An O atom (bonded to 2 Ga and 1 Zn; 3.71 Å from the defect) at interstitial H (charge +1; as a hydroxyl; nearest metals Ga at 2.4 Å, In at 2.7 Å, Ga at 3.3 Å, Zn at 3.5 Å and Ga at 3.7 Å) in low-density non-crystalline InGaZnO4 (mass density 4.75 g/cm³) was studied in r2SCAN (remark: such values missed their lab check; a learned potential made the glass), where its ¹⁷O quadrupole coupling constant (C_Q) equals 5.26 MHz and its quadrupole asymmetry parameter η equals 0.21.